Calculated properties

| compound | case | theory | remark | result |
|---|---|---|---|---|
| GaP(110)/Li interface | - | r2SCAN with HSE06 band edges | this method failed a lab check: a barrier's change between two contacts on one III–V crystal; this method failed a lab check: a barrier's change between two nitrides or other such compounds on Si or Ge | ΦBn 0.24 eV; ΦBp 1.99 eV |
| B_Ge or B_Si substitutional defect at the C49-TiSi2(010)/Si0.5Ge0.5(001) interface | 1.62 × 10¹⁴ atoms per square centimeter | r2SCAN meta-GGA | another sort of site lies lower; the reference site may not be converged; an idealized interface; this method failed its lab check | bulk-to-interface segregation energy ΔE_seg (Si0.5Ge0.5 bulk reference) -0.37 eV; energy change on moving the dopant from bulk C49-TiSi2 to the interface 0.40 eV; dopant transfer energy from bulk Si0.5Ge0.5 to bulk C49-TiSi2 -0.77 eV |
| P in Ir at 800 K | - | r2SCAN meta-GGA | - | free energy of solute segregation to grain boundaries -1.868 eV; grain boundary segregation energy for the lowest-energy site -2.278 eV; volume change per dissolved impurity atom 0.020 Å³ |
| Ti3Ca/a-ZrO2 interface | - | r2SCAN with HSE06 band edges | a learned potential made the glass; doubtful | ΦBp 4.38 eV |
| ZrS3(001) (P2_1/m) grown on Y2O3(110) (Ia-3) | - | r2SCAN+rVV10 with HSE06 band edges | - | valence band offset Ev(ZrS3) − Ev(Y2O3) -0.70 eV; conduction band offset Ec(ZrS3) − Ec(Y2O3) -4.42 eV |
| TiSi2(010) (Cmcm) deposited on PbTiO3(100) (P4mm) | - | r2SCAN+rVV10 with HSE06 band edges | this method failed a lab check: a barrier's change between two metals on one substrate | ΦBn 0.42 eV; ΦBp 2.44 eV |
| GeSe(001) (Pnma)/Ba4As2O(001) (I4/mmm) junction | - | r2SCAN+rVV10 | - | work of separation 0.94 J/m2; smallest cross-interface atomic separation 2.35 angstrom; interfacial dipole energy 0.35 eV |
| SiGe(110)/Nb6C5 interface | - | r2SCAN meta-GGA | - | interfacial energy 1.00 J/m2 |